DFT results

compound & symmetry & functional & volumetric mass density [g/cm³] & mean distance to the closest neighbouring atom [Å] & lattice constant a [Å] & unit-cell edge length c [Å] & average distance from the K site to its 13 nearest neighbors [Å] \\
\hline
K2Mg2SbBi & P4mm & DFT (r2SCAN) & 3.868 & 3.179 & 4.856 & 8.332 & 3.883 \\